r2SCAN+rVV10 predicts that an O atom (bonded to 3 Cu of the surface; one of 2 alike) of the adsorbed product of the step O2 → O* + O* (O2 dissociates at its O-O bond) on pristine copper (111) substrate (coverage 1.14 per nm²) (remark: the product may have lower forms) has a shortest O–Cu bond length to the surface of 1.80 Å, a d_max(O–Cu_surf) of 1.87 Å and a z − z(top heavy atom of the adsorbate-free surface) of 1.3 Å.
r2SCAN+rVV10 predicts that a surface O atom (bonded to 3 Cu, and to C of the adsorbate; 0.2 Å below the adsorbate-free surface's top heavy atom) beside intact adsorbed hexafluoroacetylacetone (enol) on bare, unpassivated (111) Cu2O (coverage 0.81 per nm²) (remark: another termination may be more stable; the surface is metastable, as it has a lower form; includes a rearrangement of the slab; at best metastable, as a reacted form is lower) has a shortest O–Cu bond length of 1.87 Å, a largest bonded O–Cu distance of 1.95 Å and an oxygen–carbon bond distance to the adsorbate of 1.49 Å.